Calculated properties

Q: What does MACE-MPA-0 (machine-learned potential) give for a neutral ruthenium monovacancy (V_Ru) in Ir3 Ru1 (C2/m, no. 12) (in the iridium-rich limit, using a cell of 32 atoms)?
A: The defect formation energy is 1.78 eV.

Task: estimate the MEAM (force field) result for Co1 Fe4 Mn4 (I4/mmm, no. 139).
Answer: K_0 161 GPa